missing O atom with H added, near the boundary of amorphous Al2O3 on amorphous InGaZnO4, 0.2 Å from interface 1 on the amorphous InGaZnO4 side
functional: HSE06 hybrid DFT
remark: one site in one model; a lower structure may be missing; the passivant doesn't stay bonded at the defect; its depth differs with its charge; includes a wider rearrangement of the stack; not checked against measurements
binding energy (positive if bound) relative to interstitial H 4.7 Å into the amorphous InGaZnO4 (Fermi level at the VBM of amorphous InGaZnO4): -0.39 eV
binding energy (positive if bound) relative to interstitial H 4.7 Å into the amorphous InGaZnO4 (Fermi level at mid-gap of amorphous InGaZnO4): -0.39 eV

TiN(001)–amorphous Al2O3–TiN(001) junction, N atom (bonded to 6 Ti at 2.11 to 2.13 Å; 4.2 Å into the electrode from the electrode's outer plane) in a stack
functional: PBEsol ΔSCF on r2SCAN geometries
remark: atoms' shifts narrowly missed their lab check; one small model of the interface; the stack has a lower, rebuilt form
core-level N 1s binding energy (from the Fermi level, calibrated to one measured line): 397.37 eV
core-level N 1s binding-energy shift (relative to the mean line inside the electrode): 0.00 eV
initial-state part of the N 1s shift (relative to the mean line inside the electrode): 0.00 eV
final-state (screening) part of the N 1s shift (relative to the mean line inside the electrode): 0.00 eV